Calculated properties

CaCuN (103) surface [P42/mmc, #131] by r2SCAN (remark: may be polar) -> E_surf 1.4 J/m^2
Ba3Si2Te6 [R-3c], (10-14) surface by r2SCAN -> E_surf 0.3 J/m^2
ZrTiBi [I4/mmm], (001) surface by r2SCAN+rVV10 -> E_surf 1.2 J/m^2
Co2SiP (010) surface [C2/m, #12], no spin by r2SCAN -> E_surf 1.8 J/m^2
ScMoGaGe3 [C2], (111) surface by r2SCAN -> E_surf 1.1 J/m^2
Hf2TaW3 [R-3m], (11-20) surface by r2SCAN -> E_surf 3.1 J/m^2
K3Ta4N8 (001) surface [P-4, #81] by r2SCAN -> E_surf 1.3 J/m^2
Y2PdGa (012) surface [P21/m, #11] by r2SCAN (remark: perhaps lowered by a distortion) -> E_surf 1.0 J/m^2
MgZnAlO2(BO3) [Pbam], (001) surface by r2SCAN -> E_surf 1.1 J/m^2
ordered Cu3Se1.5S0.5 (111) surface [Cmm2, #35] by r2SCAN -> E_surf 0.4 J/m^2
Hf2MnAl3 [R-3m], (11-20) surface by r2SCAN -> E_surf 1.9 J/m^2
ZrWSi [Pnma], (112) surface by r2SCAN -> E_surf 2.5 J/m^2
YTaN2 (20-21) surface [P63/mmc, #194] by r2SCAN -> E_surf 2.2 J/m^2
MgF2 [Fd-3m], (311) surface by r2SCAN+rVV10 -> E_surf 0.3 J/m^2
AuBe5-type ZrCu5 (111) surface by r2SCAN -> E_surf 1.8 J/m^2
Li3Ti7Ir7Cu3Ga3Sb4 [R3], (3-2-12) surface by r2SCAN (remark: may be polar) -> E_surf 1.7 J/m^2
TiGeSi [Fdd2], (111) surface by r2SCAN -> E_surf 1.5 J/m^2
MgZnBeTe3 [Cc], (13-3) surface by r2SCAN+rVV10 -> E_surf 0.5 J/m^2
MnFe5Al6 (132) surface [Cmmm, #65] by r2SCAN -> E_surf 1.7 J/m^2
CsBi2CuSe4 [Cmc21], (130) surface by r2SCAN+rVV10 -> E_surf 0.4 J/m^2
ZrIrHg [Cmcm], (021) surface by LDA -> E_surf 1.7 J/m^2
ZnWO4 (zinc tungstate) [P-43m, #215], (100) face by r2SCAN (remark: may be polar) -> E_surf 2.6 J/m^2
MgAl6SiP8 (012) surface [Pm, #6] by r2SCAN -> E_surf 0.9 J/m^2
CaNiAl2 (010) surface [Cmcm, #63], no spin by r2SCAN -> E_surf 0.9 J/m^2